According to PBEsol against the same structure relaxed again, MgTa2O6 in P42/mnm (compare: structure) has an energy in PBEsol above the lower structure in its try's report of 5 meV per atom.
At the PBEsol against the same structure relaxed again level, calcium metaborate in Pbcn (compare: structure) shows an energy in PBEsol above the lower structure in its try's report of 44 meV per atom.
At the PBEsol against the same structure relaxed again level, HfZrN₂ in R3̄m (compare: structure) shows an energy in PBEsol above the lower structure in its try's report of 28 meV per atom.